At the r²SCAN+rVV10 with HSE06 band edges level, the tetragonal lanthanum oxytelluride (102)/tetragonal barium titanate (100) heterojunction shows a VBO (La₂O₂Te relative to BaTiO₃) of 2.52 eV and a CBO (La₂O₂Te relative to BaTiO₃) of 1.85 eV.

At the r²SCAN with HSE06 band edges level, niobium disilicide deposited on InAlP₂(001) (remark: this method failed a lab check: a barrier's change between two contacts on one III–V crystal; this method failed a lab check: a barrier's change between two nitrides or other such compounds on Si or Ge) shows a Schottky barrier height for electrons of 1.13 eV and a Schottky barrier height for holes of 1.10 eV.

According to r²SCAN, a film of molybdenum on amorphous hafnium silicate (remark: a learned potential made the glass; this method failed a lab check: effective work function on HfO₂) has a Φm,eff of 4.04 eV.

At the r²SCAN+rVV10 level, orthorhombic Cu₃Sn(001)/tetragonal copper indium sulfide (101) (remark: this method failed a lab check: work of separation) shows a work of separation per unit area of 0.871 J/m2.